Simulation summary

Q: What does PBEsol give for a (100)-oriented surface of tungsten digermanide (WGe₂) [Pnma] (film 12.7 angstroms in thickness)?
A: The work function is 4.95 eV.

Q: What does r²SCAN give for Cu_Y (q = 0) in Al3 Cu2 Ni1 Y3 [P31m] (27-atom cell, chemical potentials of the pure elements)?
A: The formation energy is 2.42 eV.

Q: What does r²SCAN+SOC give for Re substituting for Mo (6-fold site) in Mo3C2Si [P63/mmc] (1 in 24) (remark: doubtful: it includes the strain energy of another functional's geometry)?
A: The substitution energy is 1.67 eV.

Q: What does r²SCAN give for Al substituting for Ti in δ′-Ti2N [I41/amd] (25% Al)?
A: The density of states within about 0.4 eV of the Fermi level is 0.438 states/eV per atom.

Q: What does r²SCAN give for a neutral Sn vacancy (site 1 of 3) in Ca2RhIr3Sn4 [P-4m2] (30-atom cell)?
A: The mean outward shift of the defect site's first shell of neighbours is 0.039 Å and the largest shift of a host atom is 0.163 Å.

Q: What does rev-vdW-DF2 give for I6 Li2 Pd1 [P3̄1m] (remark: doubtful)?
A: The mean electron effective mass is 1.79 electron masses.

Task: estimate the HSE06+D3(BJ) result for an atomically thin sheet of Hf3 Pt1 S4 Te4 [P2/m] (2-layer).
Answer: work function 4.92 eV

Q: What does LDA give for Sc_Co in fcc cobalt (1 out of 27) (remark: doubtful)?
A: The net spin moment of the cell is 38.78 μB.

Task: estimate the HISS result for an atomically thin sheet of ordered In₀.₂₅Ga₀.₇₅Te₀.₂₅Se₀.₇₅ [Cm] (2-layer) (remark: doubtful).
Answer: electron affinity 4.04 eV

Q: What does PBEsol give for the (100) In1 Zn1 Zr4 surface [C2/m] (film 14.6 angstroms in thickness)?
A: The density of states within about 0.2 eV of the Fermi level is 1.223 states/eV per atom.

Task: estimate the PBEsol result for Ag1 Cl3 K1 [C2/c].
Answer: bulk modulus 14 GPa

Q: What does r²SCAN give for the (10-10) surface of MoPd5 [P-62m] (12.4 Å film)?
A: The mean distance to the nearest neighbour is 2.708 Å, the distance between the film's outermost nuclei is 11.00 Å and the shortest distance between two atoms is 2.662 Å.

Q: What does r²SCAN give for the (100) ordered In₀.₈Al₀.₂N surface [I4̄m2] (film 5.1 angstroms in thickness) (remark: doubtful: the cells may differ in a second way, such as a distortion that only some of them made, so their differences needn't come from the stated change)?
A: The ionization potential is 5.14 eV.

Task: estimate the PET-MAD-S 1.6 (machine-learned potential) result for Nᵢ (q = 0) in C4 Mo1 Nb6 Ta1 [P3m1] (48-atom cell, chemical potentials of the pure elements).
Answer: formation energy -2.50 eV

Q: What does r²SCAN+rVV10 give for V_H (q = 0) (site 1 of 3) in cesium octahydrotriborate (CsB₃H₈) [Cmcm] (72-atom cell, chemical potentials of the pure elements) (remark: doubtful: it includes the strain energy of another functional's geometry)?
A: The formation energy is 1.72 eV.

Task: estimate the r²SCAN+SOC result for a neutral Si-on-Ge antisite (site 5 of 7) in Ge7Si4C [Cm] (36-atom cell).
Answer: density of states within about 0.4 eV of the Fermi level 0.063 states/eV per atom

Q: What does r²SCAN give for the (101) La4 Sn3 Y1 surface [I4/mcm] (film 11.1 angstroms in thickness)?
A: The surface energy is 0.89 J/m².

Q: What does PBEsol give for Al1 Cu11 [P6̄2m]?
A: The formation energy is -0.06 eV per atom.

Q: What does r²SCAN give for the (112̄0) Mn3 N1 surface [P6̄m2] (film 6.4 angstroms in thickness) (remark: doubtful)?
A: The surface energy is 1.43 J/m².

Q: What does r²SCAN+rVV10 give for Ca1 O8 V3 [C2/m]?
A: The volume is 13.1 Å³ per atom.

Task: estimate the HSE06 result for H6 Rb3 Rh1 [Fm3̄m].
Answer: volume 16.6 Å³ per atom

Q: What does r²SCAN+D3(BJ)-ATM give for Se_Cl in Cl1 F2 K1 [R3̄m] (1 out of 8)?
A: The computed widest gap near the Fermi level is 1.842 eV and the computed gap between filled and empty levels is 0.000 eV.

Q: What does PBEsol+DMFT give for Cl2 Ni3 O10 Se4 [C2/m] (remark: not the ground state)?
A: The largest lasting moment of a d shell in the paramagnet is 1.876 μB and the largest instantaneous moment of a d shell is 1.911 μB.

Q: What does r²SCAN+SOC give for the (101̄0) As1 Os1 Zr1 surface [P6̄2m] (film 22.7 angstroms in thickness) (remark: doubtful: it includes the strain energy of another functional's geometry)?
A: The surface energy is 2.08 J/m².